Computed values

At the PBE level, a 2D form of Bi5SbS9 shows a CBM depth below vacuum of 5.3 eV.

According to PBE, CuCd2GaS4 (I-42m) has a cell length a of 5.611 Å, a length of lattice vector c of 11.39 Å, a crystallographic density Dx of 4.504 g cm⁻³, a mean distance to the closest neighbouring atom of 2.390 Å, a minimum first-shell coordination distance d_min of S of 2.333 Å and a first-shell S bond distance (max.) of 2.550 Å.

According to PBEsol, FeB-type ZrSi (+3% (001) biaxial strain, out-of-plane dimension fixed) has a N(E) within ~0.2 eV of EF of 0.269 states/eV per atom, an energy relative to the unstrained structure of 32.58 meV per atom and a mean in-plane stress σ∥ (positive = tensile) of 9.364 GPa.

At the SevenNet-0 (machine-learned potential) level, TiRuO4 (P-42_1m) (uniaxially strained by -1% along [001]) shows a lowest ω_opt(Γ) (< 0 if imaginary) of 101.9 cm^-1.

According to r2SCAN+D3(BJ), BPO4 (I-4) (P = 15 GPa) (remark: doubtful: it includes the strain energy of another functional's geometry) has a relative enthalpy ΔH vs. the P3121 polymorph of 30.99 meV per atom.

At the HSE06@PBE level, In5AlP3As3 (P3m1) (+5.4% shear strain between [11-20] and [1-100]) shows a calculated VBM–CBM gap of 0.8 eV.

At the PET-MAD-S 1.6 (machine-learned potential) level, CsSn4As3 (P4/mmm) (remark: doubtful: it relaxed to a cell whose proportions differ from the given one's by over 8%) shows a volume of 32 Å³/atom.

At the PBE level, MoW5 (Cmmm) (P = 3 GPa) shows a volume of 16 Å³/atom.

At the PBEsol+D3 level, Sr3PbF8 (Pm-3m) shows a hole effective mass mh* harmonically averaged over directions of 2.507 mₑ, a Hill shear modulus of 32.93 GPa, an E_Hill of 87.24 GPa, a single-crystal elastic constant C11 of 131.3 GPa and a single-crystal elastic constant C12 of 58.73 GPa.

According to MACE-MPA-0 (machine-learned potential), Tl2La2Sb2O (Imm2) has a B0 of 41 GPa.

According to PBEsol, HgMgSeTe (R3m) has a lowest ω_opt(Γ) (< 0 if imaginary) of 29.75 cm^-1.

According to optB88-vdW, MgCd2ZnSe4 (Cm) has a hole effective mass mh* harmonically averaged over directions of 0.249 mₑ.

At the vdW-DF2 level, a 2D form of NiClI (in-plane strain: +1%, biaxial) shows a net magnetization of 0.7 μB/atom.

According to WC, CuAl3 (P4/mmm) (remark: doubtful) has a ⟨vF⟩ of 11.19 10⁵ m/s.

According to PBEsol, GeNiSi (F-43m) has a N(E) within ~0.2 eV of EF of 0.331 states/eV per atom, a ⟨vF⟩ of 7.556 10⁵ m/s, a Hill shear modulus of 41.46 GPa, an E_Hill of 113.0 GPa, a single-crystal elastic constant C11 of 178.9 GPa and a single-crystal elastic constant C12 of 117.0 GPa.

At the LDA+U level, cubic double perovskite Ba2FeMoO6 (under uniaxial strain of +1.5% in the [111] direction, other dimensions fixed) shows a net magnetization of 0.4 μB/atom. Experiment gives unstrained Ba2FeMoO6 (double perovskite, Fm-3m) a saturation moment per atom of 0.3 μB (polycrystal, high-field value, low temperature, SQUID magnetometry).